First-principles data

Task: estimate the PBEsol result for the band of the antisymmetric deformation of CH3 bonded to C (mixed with the antisymmetric deformation of CH3 bonded to O; 4 modes per cell) at the reacting site after the step O-H* + Hf(MeCp)2Me(OMe) → O-Hf(MeCp)2(OMe)* + CH4 on hydroxylated α-Al2O3(0001), with 15.3 bridging OH per nm² (1.4 nm² cell) (remark: not checked against measurements; the product may have lower forms; rough, from few k-points).
Answer: infrared intensity per cell, sum of the two in-plane polarizations 24 km/mol

Task: estimate the B2GP-PLYP-D3(BJ)//ωB97X-D3(BJ) result for the gas-phase dissociative ionization e⁻ + AuCl(CNMe) → Au(CNMe) + Cl⁺ + 2 e⁻ (CNMe: methyl isocyanide) (remark: not checked against measurements).
Answer: thermochemical threshold at 0 K 17.67 eV

Q: What does HSE06 give for Hᵢ-C_O in baddeleyite-type hafnium oxide (O site type: 3 × Hf at mean 2.08 Å, spin polarization 0 μB at q = +3 and 1 μB at q = +2, metastable minimum used for q = +3) (remark: it has rearranged away from the named sites; one charge is never the lowest (negative U); one vibration describes it poorly; from an extrapolated curve; such values missed their lab check)?
A: The Huang-Rhys parameter for charge state +2, from the relaxed geometry of charge state +3 is 96.

Q: What does harmonic transition-state theory on r2SCAN+rVV10//rev-vdW-DF2 give for the decomposition of surface-bound Al(CH₃)₃F to surface-bound Al(CH₃)₂F and CH₃ on aluminum-terminated Al₃Ti(110) (remark: the same calculation in rev-vdW-DF2 missed its lab check on barriers)?
A: The log10 of the forward rate coefficient in s⁻¹ at 200 °C is 9.6, the log10 of the forward rate coefficient in s⁻¹ at 300 °C is 10.1, the log10 of the forward rate coefficient in s⁻¹ at 400 °C is 10.5 and the common logarithm of the rate constant of the back reaction in s⁻¹ per site, at 300 °C and unit coverages is 5.8.

Task: estimate the LAK on r2SCAN geometries result for an In atom (with a share of the trapped electrons; neighbours O at 2.24, 2.25, 2.44 and 2.63 Å; nearest metal Ga at 3.15 Å; 3.74 Å from the defect) at an O vacancy holding one H (charge -1; as H on metal; the missing O was bonded to 2 In and 1 Ga; nearest metals Ga at 1.7 Å, In at 2.6 Å, Ga at 3.2 Å, Zn at 3.3 Å and In at 3.5 Å) in a-InGaZnO₄ at a low density of 4.75 g/cm³ (remark: such values missed their lab check, which had only other elements; a learned potential made the glass; it may ionize in a larger cell; metals trap two of the electrons, and in HSE06 such forms are almost never as stable as charge +1).
Answer: ¹¹⁵In NQCC (C_Q) 185 MHz and EFG asymmetry parameter η 0.72

Task: estimate the TASK result for an O vacancy with added S near the interface of amorphous SiO2 on amorphous InGaZnO4 (model 2) (1.3 Å into the amorphous InGaZnO4 from interface 2) (remark: one site in one model; the glass itself may hold the carrier; includes a wider rearrangement of the stack; its depth differs with its charge; the same calculation in HSE06 missed its lab check).
Answer: +2/0 trap level above the valence band edge of amorphous InGaZnO₄ 0.93 eV

Task: estimate the r2SCAN result for the Σ13(320)[001] symmetric tilt GB in fcc Cu (remark: not checked against measurements).
Answer: interfacial work of separation 3.01 J/m2

Q: What does dielectric-dependent r2SCAN hybrid on r2SCAN geometries give for the basal 90° Shockley partial in AlN in P63mc (Burgers vector 1/3⟨1-100⟩, line along ⟨11-20⟩, glide plane (0001), lowest core structure found, dipole array with cores 14 Å apart) (remark: the same calculation in HSE06 missed its lab check)?
A: The highest occupied level relative to the bulk VBM, over both cores (bulk band gap 6.64 eV) is 1.58 eV and the E_LUMO − E_VBM(bulk), lowest over both cores (bulk Eg = 6.64 eV) is 4.53 eV.

Q: What does RPBE ΔSCF on r2SCAN+rVV10 geometries give for a C atom (bonded to 3 H and C) of intact adsorbed BuSH on Ir(111)-(2×2) with 0.25 ML of O in fcc sites (adsorption density 0.98 nm⁻²) (remark: not checked against measurements)?
A: The core-level C 1s binding-energy shift (relative to C bonded to 3 H and C in gaseous BuSH, after adding the adsorbate-free surface's work function) is -0.91 eV.

Task: estimate the HSE06 result for V_Si-F_O in α-quartz silica in P3₂21, No. 154 (charge -2, spin 1/2, about C1 symmetry, nucleus: O with 1 Si at 1.60 Å, with the most spin) (remark: HSE06, which gave the structure, may spread the hole too far).
Answer: p-projected spin magnetization within the atom's PAW sphere 0.527 electrons

Task: estimate the ωB97M-V//ωB97X-D3(BJ) result for the gas-phase dissociation SiMe(OEt) → Si(OEt) + CH3 (remark: not checked against measurements).
Answer: ΔE_diss(0 K) 3.22 eV

Q: What does HSE06 give for a near-interface Ge dangling bond backed by three Ge, GeO₂ on Ge(001) (1.5 Å from interface 2 on the Ge side) (remark: one site in one model; this method failed its lab check on Si and SiC)?
A: The 0/-1 trap level above the germanium valence band edge is 0.02 eV, the (0/-1) charge transition level below the CBM of Ge is 0.64 eV, the 0/-1 trap level above the valence band edge of amorphous GeO₂ is 3.20 eV and the thermodynamic transition level (0/-1), energy below the conduction band minimum of amorphous GeO₂ is 1.99 eV.